Computed values

| Formula | Symmetry | Case | Method | Remark | Result |
|---|---|---|---|---|---|
| calcium cadmium oxide (Ca$_{3}$CdO$_{4}$) | Cmmm | ε_[100] = -1.5%, uniaxial | DFT (PBEsol) | without LO-TO splitting | highest zone-center phonon 472 cm-1 |
| Ga2AlP3 | P3m1 | +1% biaxial strain in the (11-20) plane | GW (G0W0@LDA) | - | calculated smallest direct gap 2.333 eV |